First-principles data

With r2SCAN, we obtain for Si (P63/mmc) (hexagonal-diamond structure, in shear on (0001) along [2-1-10], other stresses relaxed) a strain normal to the plane (at 21% shear strain) of -0.4 %, a strain normal to the plane (at 24.5% shear strain) of -0.7 %, a strain normal to the plane (at 28% shear strain) of -1.1 % and a strain normal to the plane (at 31.5% shear strain) of -1.7 %.